DFT results

With GGA-PBEsol, we obtain for rhombohedral gallium scandium oxide GaSc₃O₆ (space group R3) ((0001) in-plane biaxial strain of -2%) an energy relative to the unstrained cell of 11.11 meV/atom and a mean in-plane stress, positive in tension of -7.858 GPa.
Calculations on Li2NbOsO6 (space group R3) (+2.4% biaxial strain in the (0001) plane) with SevenNet-0 (machine-learned potential) yield an energy relative to the unstrained cell of 6.348 meV/atom and a mean in-plane stress, positive in tension of 4.003 GPa.
Calculations on monoclinic ordered Sn₀.₅Si₀.₅O₂ (space group C2/m) ((100) in-plane biaxial strain of -2%) with MACE-MPA-0 (machine-learned potential) yield an energy relative to the unstrained cell of 3.050 meV/atom and a mean in-plane stress, positive in tension of -1.204 GPa.
With PET-OMAD-S (machine-learned potential), we obtain for orthorhombic TaV₂CN₂ (space group Amm2) ((001) in-plane biaxial strain of -0.8%) an energy relative to the unstrained cell of 2.387 meV/atom and a mean in-plane stress, positive in tension of -5.333 GPa.
With PET-OMAD-S (machine-learned potential), we obtain for cubic Al (space group Fm-3m) (-1% uniaxial strain parallel to [111]) an energy relative to the unstrained cell of 0.542 meV/atom and a uniaxial stress, positive in tension of -1.078 GPa.
Calculations on monoclinic ZrSi₅N₈ (space group Pm) ((100) in-plane biaxial strain of -1.6%) with GGA-PBE yield an energy relative to the unstrained cell of 6.367 meV/atom and a mean in-plane stress, positive in tension of -5.486 GPa.
With GGA-PBE, we obtain for a sheet of GeSe (+1% biaxial strain in its plane) an energy relative to the unstrained cell of 1.151 meV/atom and a mean in-plane stress, positive in tension of 0.486 N/m.
Calculations on tetragonal Eu-Bi compound EuBi₃ (space group P4/mmm) ((001) in-plane biaxial strain of +1.5%) with GGA-PBEsol (remark: doubtful: the k-mesh, or the interpolation on it, may be too coarse) yield an energy relative to the unstrained cell of 1.604 meV/atom and a mean in-plane stress, positive in tension of 0.491 GPa.